We ran rev-vdW-DF2 on an adlayer of N(CH3)2 on Si-terminated HfSi(210) (axes b < c < a) (1.07 nm² cell) and found that its work function for an areal density of 3.7 adsorbates per nm² is 3.92 eV, its Bader net charge per adsorbed species (mean) at 3.7/nm² is -0.52 e, its work function for an areal density of 4.7 adsorbates per nm² is 3.40 eV, its Bader net charge per adsorbed species (mean) at 4.7/nm² is -0.64 e, its work function for an areal density of 5.6 adsorbates per nm² is 3.12 eV and its Bader net charge per adsorbed species (mean) at 5.6/nm² is -0.68 e.
When the reaction Mo((CH3)3CNH2)((CH3)3CN)(NH2)* → Mo((CH3)3CN)(NH2)* + (CH3)3CNH2* on Mo/N-terminated β-Mo2N(001) is calculated with r2SCAN+rVV10//rev-vdW-DF2 (remark: the same calculation in rev-vdW-DF2 missed its lab check; the saddle is mainly another motion than the bond's breaking), the activation energy (Ea) relative to the adsorbed reactant state is 0.56 eV.
We ran transition-state theory on rev-vdW-DF2//r2SCAN+rVV10 on acetylacetone (enol) adsorbed on methylated amorphous SiO2 (a model of SiOCH), with 2.8 Si-CH3 and 1.4 OH per nm² (1.45 nm² cell) (remark: not checked against measurements; one patch of a glass that a learned potential made; the slab may have a lower form) and found that its activation energy for molecular desorption from the Arrhenius equation at 250 °C is 0.68 eV, its log10 of the rate coefficient for molecular desorption in s⁻¹ at 150 °C is 9.4, its log10 of the rate coefficient for molecular desorption in s⁻¹ at 250 °C is 11.0, its log10 of the rate coefficient for molecular desorption in s⁻¹ at 350 °C is 12.0 and its log10 of the rate coefficient for molecular desorption in s⁻¹ at 450 °C is 12.8.
We ran ωB97M-V/C-PCM//B3LYP-D4 on the oxidation by aqueous H2SO5 of the Si–Si bond in silicon modeled as a Si(SiH3)F2–SiH3 cluster (multi-step oxidation pathway, 3 extra explicit waters, 1 mol L⁻¹ pre-associated etchant) (remark: this method missed its lab check; a structure keeps a stray imaginary mode) and found that its Gibbs free energy of the reactant complex relative to the separated reactants at 25 °C is 29.1 kJ mol⁻¹.
We ran r2SCAN on an O atom (bonded to 3 In and 1 Zn; to 2 In and 2 Zn without the defect; 2.83 Å from the defect) at an O vacancy holding one H (charge -1; as H on metal; the missing O was bonded to 2 In and 1 Zn; nearest metals In at 1.9 Å, In at 2.0 Å, In at 2.6 Å, Ga at 3.2 Å and Ga at 3.3 Å) in amorphous InGaZnO4 (cooled at 270 K/ps) (remark: such values missed their lab check; a learned potential made the glass; metals trap two of the electrons, and in HSE06 such forms are almost never as stable as charge +1; includes a lasting rearrangement of the glass) and found that its oxygen-17 quadrupolar coupling C_Q is 3.84 MHz and its electric field gradient asymmetry parameter is 0.44.
When the reaction CH3CC* → CH2CC* + H* on Al/Sc-terminated Al3Sc(111) is calculated with r2SCAN+rVV10//rev-vdW-DF2 (remark: not checked against measurements), the energy change of the surface reaction, each species adsorbed on its own is 0.35 eV.
We ran r2SCAN on the fcc Rh bicrystal boundary of Σ3 asymmetric tilt type, (771)∥(113), tilt axis [1-10] and found that its minimum Rh-Rh distance is 2.57 Å.
When the gas-phase reaction B(nBu)Cl2 → BHCl2 + C4H8 (C4H8: 1-butene) is calculated with PBE0-D3(BJ) (remark: not checked against measurements), the ΔrH(298 K) is 147.9 kJ mol⁻¹ and the entropy change of the reaction at 298 K and 1 bar is 163 J/(mol K).
When a complex of an O vacancy and substitutional Si on the Al site in α-Al2O3 (charge 0, spin 1/2, about C1 symmetry, nucleus: O with 3 Al at 1.81 to 1.90 Å, 2.2 Å from the atom with the most spin) is calculated with r2SCAN on HSE06 geometries (remark: this charge is never the stable one), the ¹⁷O NQCC is 1.96 MHz and the atomic spin population (Voronoi partitioning) is 0.044 electrons.
When an In vacancy in CuAu-I ordered In0.5Ga0.5As (net spin moment: 2 μB for charge -1, 1 μB for charge -2) is calculated with r2SCAN (remark: one charge would lose its carrier to a band; the carrier changes its orbital on the way; from an extrapolated curve; such barriers missed their lab check, and real ones can be far lower), the classical electron capture barrier at charge -1 from the configuration coordinate diagram is 0.06 eV, the electron capture barrier from Marcus theory (initial charge state -1) is 0.06 eV, the classical activation energy for hole capture at charge -2, from the CC diagram is 0.20 eV and the activation barrier for capture of a hole at charge -2, Marcus model is 0.19 eV.
When a C atom (bonded to O and W, and to 2 Ru and Al of the surface; one of 3 alike) of intact adsorbed W(CO)6 on clean RuAl(110) (at a coverage of 1.00/nm²) is calculated with r2SCAN on r2SCAN+rVV10 geometries (remark: at best metastable, as a reacted form is lower), the ground-state q_Bader(C) is 0.26 e, the Bader charge of C with the core hole (hole charge included) is -0.40 e, the Bader electrons gained by the adsorbate upon core-hole creation (overestimates the charge transfer) is 1.07 and the range (max − min) of C 1s shifts over like atoms in the initial-state approximation is 0.17 eV.
We ran rev-vdW-DF2 on the reaction NH2* + O* → NH* + OH* on Al/Rh-terminated RhAl(110) (remark: not checked against measurements) and found that its energy change of the surface reaction, each species adsorbed on its own is 0.15 eV.
We ran RPBE ΔSCF on r2SCAN+rVV10 geometries on a Cl atom (in Cl2HSi; bonded to Si) of reacted SiHCl3 (split into Cl2HSi (on W) and Cl (on W)) on bare W(110) (coverage 0.88 per nm²) (remark: its lab check passed, but had no case like this; other products may be lower) and found that its Cl 2p3/2 XPS peak position on a Fermi-referenced binding-energy scale calibrated with one measured line is 199.03 eV.
We ran PBEsol on anatase TiO2 with 1 Ta for Ti and 1 N for O in 8 formula units (lowest arrangement found, stress-free, space group Cm) (remark: not checked against measurements) and found that its lowest Γ-point optical phonon frequency (24-atom cell, no LO-TO splitting) is 57 cm⁻¹ and its highest long-wavelength optical phonon frequency (24-atom cell, no longitudinal-transverse splitting) is 921 cm⁻¹.
We ran PBE0-D3(BJ) on the gas-phase reaction Cu(hfac)(PF3) → Cu(hfac) + PF3 (hfac: hexafluoroacetylacetonato) and found that its Cu-P bond length to the leaving ligand in the reactant is 2.077 Å, its total Wiberg-Mayer bond order to the leaving ligand is 0.64, its reciprocal of the compliance constant of the bond that breaks is 195 N/m, its net charge on the dissociating ligand in the undissociated reactant from Bader analysis is 0.10 e and its electronic bond dissociation energy without fragment relaxation is 164 kJ mol⁻¹.
When the reaction MoOCl4* → MoCl4* + O* on Mo(321) is calculated with RPBE//rev-vdW-DF2 (remark: this method puts whole depositions too far uphill), the energy change of the surface reaction, each species adsorbed on its own is -0.64 eV.
We ran r2SCAN on an H atom (neighbours Ga at 1.62 Å (which has 4 O), Ga at 1.89 Å (4 O); nearest O at 2.48 and 2.63 Å) at an O vacancy holding one H (charge -1; as H on metal; the missing O was bonded to 3 Ga; nearest metals Ga at 1.6 Å, In at 1.8 Å, Ga at 2.1 Å, Ga at 3.1 Å and Ga at 3.4 Å) in amorphous In-Ga-O with In:Ga = 1:5 (remark: such values missed their lab check, which had only other elements; a learned potential made the glass; metals trap two of the electrons, and in HSE06 such forms are almost never as stable as charge +1) and found that its ²H quadrupolar coupling constant (C_Q) is 0.090 MHz and its electric field gradient asymmetry parameter is 0.04.
When the reaction GaCl3(py)* + 3 H* (on O) → Ga vacancy holding 3 H + GaCl3(py)(g) (py = pyridine) at a top Ga atom (originally bonded to 3 O) on clean β-Ga2O3(010) (simulation cell with a 1.37 nm² cross-section parallel to the surface) is calculated with HSE06-D3(BJ)//r2SCAN+rVV10 (remark: not checked against measurements; a state may be metastable; the surface is metastable, as it has a lower form), the energy cost of releasing the etch product from the surface into the gas phase is 3.12 eV.
We ran HSE06 on r2SCAN geometries on an O atom (bonded to 1 In and 3 Zn at 1.94 to 2.25 Å) in a-InGaZnO (In:Ga:Zn = 1:1:2) (undefected host, quenched structure no. 1) (remark: such values missed their lab check; a learned potential made the glass) and found that its oxygen-17 quadrupolar coupling C_Q is 0.90 MHz.
When gaseous GaF(CH3)2 is calculated with HSE06-D3(BJ)//r2SCAN+rVV10 (remark: only r2SCAN+rVV10 has a lab check's verdict), the dimerisation energy per dimer formed, with bound dimers negative is -1.61 eV.
When the reaction Ti(CH3C(CH2)CH3)Br3* → TiBr3* + CH3C(CH2)CH3* on Al-terminated γ-TiAl(110) is calculated with rev-vdW-DF2 (remark: this method puts whole depositions too far uphill), the energy change of the surface reaction, each species adsorbed on its own is -0.09 eV.
When a substrate-free ZrO2 film with a thickness of 8 cation layers, cut parallel to the (110) plane of the polar Pca21 crystal (polar axis along c, 3 O per surface replaced by 2 F each, per 37 Å² cell) is calculated with r2SCAN+rVV10 (remark: not checked against measurements; it may have no barrier to the lower form; only metastable), the mean bond length of F bound to 1 cation (at the face with the higher vacuum level) is 1.88 Å, the mean Bader charge of F bound to 1 cation (at the face with the higher vacuum level) is -0.64 e, the mean cation–F bond length for 2-coordinate F on the higher-vacuum-level side is 2.17 Å, the mean Bader charge on F atoms coordinated to 2 cations on the higher-vacuum-level face is -0.76 e, the mean cation–O bond length for 3-coordinate O on the higher-vacuum-level side is 2.08 Å and the mean Bader charge on O atoms coordinated to 3 cations on the higher-vacuum-level face is -1.30 e.
We ran r2SCAN+rVV10 on SiH2Cl2 on clean α-MoO3(010) (adsorbed as the whole molecule, 0.77 per square nanometre) (remark: at best metastable, as a reacted form is lower in r2SCAN+rVV10) and found that its q_ads (Bader, net) is 0.04 e and its change in vacuum level on adsorption is -0.30 eV.
When an isolated neutral Rh–Hg atom pair (head-on impact, CM-frame energies, lowest electronic state obtained) is calculated with scalar-relativistic ωB97M-V (remark: not checked against measurements), the r_min at 1 eV is 2.126 Å, the r_min at 3 eV is 1.994 Å, the r_min at 10 eV is 1.771 Å, the r_min at 30 eV is 1.529 Å, the r_min at 100 eV is 1.244 Å and the r_min at 300 eV is 0.989 Å.